1. AlN₅Sr₃W (C2/c, monoclinic): DFT-r2SCAN formation energy -1.2 eV/atom
2. C₂Cr₃ (Pnma, orthorhombic), NM calculation: DFT-r2SCAN formation energy 0.0 eV/atom; vs measured: C2Cr3 (Pnma): formation enthalpy -85.4 kJ/mol (298 K)
3. Nd₂PbPd (Pnma, orthorhombic): DFT-r2SCAN formation energy -0.8 eV/atom
4. GeS₃ (C2, monoclinic): r2SCAN+rVV10 formation energy -0.3 eV/atom